{"compound": "AgCIrLa2", "space_group": "P4/mmm", "method": "DFT (r2SCAN)", "mean Bader charge (La) [e]": 1.55, "mean Bader charge (Ir) [e]": -0.78, "mean Bader charge (Ag) [e]": -1.03, "mean Bader charge (C) [e]": -1.30}
{"compound": "LaMg3Y2", "space_group": "P4/mmm", "method": "DFT (r2SCAN)", "mean Bader charge (La) [e]": 0.64, "mean Bader charge (Y) [e]": 0.98, "mean Bader charge (Mg) [e]": -0.87}
{"compound": "SnTi2W", "space_group": "P4/mmm", "method": "DFT (r2SCAN)", "mean Bader charge (Ti) [e]": 1.12, "mean Bader charge (W) [e]": -1.24, "mean Bader charge (Sn) [e]": -0.99}
{"compound": "AlCoY4", "space_group": "C2/c", "method": "DFT (r2SCAN)", "mean Bader charge (Y) [e]": 1.14, "mean Bader charge (Co) [e]": -2.29, "mean Bader charge (Al) [e]": -2.28}
{"compound": "Ag2SnTe2", "space_group": "Pm", "method": "r²SCAN+rVV10", "mean Bader charge (Ag) [e]": 0.15, "mean Bader charge (Sn) [e]": 0.71, "mean Bader charge (Te) [e]": -0.51}
{"compound": "CrFO", "space_group": "Cmcm", "method": "r²SCAN+U+rVV10", "mean Bader charge (Cr) [e]": 1.93, "mean Bader charge (O) [e]": -1.22, "mean Bader charge (F) [e]": -0.71}
{"compound": "Sr4AgN", "space_group": "P21/c", "method": "DFT (r2SCAN)", "mean Bader charge (Sr) [e]": 1.07, "mean Bader charge (Ag) [e]": -2.19, "mean Bader charge (N) [e]": -2.10}
{"compound": "InO10U3", "space_group": "P-1", "method": "r²SCAN+U", "mean Bader charge (In) [e]": 2.07, "mean Bader charge (U) [e]": 3.02, "mean Bader charge (O) [e]": -1.11}
{"compound": "CuPd14Ti", "space_group": "P4/mmm", "method": "DFT (r2SCAN)", "mean Bader charge (Ti) [e]": 1.62, "mean Bader charge (Pd) [e]": -0.14, "mean Bader charge (Cu) [e]": 0.32}
{"compound": "Cs3Pa3Te8Zr", "space_group": "R-3m", "method": "r²SCAN+rVV10", "mean Bader charge (Cs) [e]": 0.76, "mean Bader charge (Pa) [e]": 1.78, "mean Bader charge (Zr) [e]": 1.65, "mean Bader charge (Te) [e]": -1.16}
{"compound": "Sr3Pt7Zn2", "space_group": "R-3m", "method": "DFT (r2SCAN)", "mean Bader charge (Sr) [e]": 1.41, "mean Bader charge (Pt) [e]": -0.74, "mean Bader charge (Zn) [e]": 0.47}
{"compound": "Ca2Mg2Zn", "space_group": "R-3m", "method": "DFT (r2SCAN)", "mean Bader charge (Ca) [e]": 1.23, "mean Bader charge (Mg) [e]": -0.23, "mean Bader charge (Zn) [e]": -2.00}